Simulation summary

According to ωB97X-D3(BJ), gaseous Mo(NMe2)4⁺ (doublet, cation of: tetrakis(dimethylamido)molybdenum) has a q_Hirshfeld(Mo) of 0.83 e, a Hirshfeld charge on each NMe2 ligand of 0.04 e, a Hirshfeld ρs(Mo) of 0.86 and a Hirshfeld spin population on each NMe2 ligand of 0.03.

At the transition-state theory on r2SCAN+rVV10 level, the reaction [C4H9S]* + Ru(dmpd)2 → dmpd* + [C4H9S]Ru(dmpd) (Ru(dmpd)2 = bis(2,4-dimethylpentadienyl)ruthenium) at a full inhibitor layer of butanethiol (bound by BuSH → C4H9S* + ½ H2; 5.7 per nm²), less one molecule per cell, on pristine Ru(0001) (A = 1.57 nm², P = 10 Pa) (remark: not checked against measurements; from a constrained structure, not a true saddle; the final products' energy is unknown; with estimated vibrations) shows a log10 of the site-normalized net reaction rate in s⁻¹ at 150 °C, with competing channels neglected of -67.0, a log10 of the site-normalized net reaction rate in s⁻¹ at 250 °C, with competing channels neglected of -54.7 and a log10 of the site-normalized net reaction rate in s⁻¹ at 350 °C, with competing channels neglected of -46.4.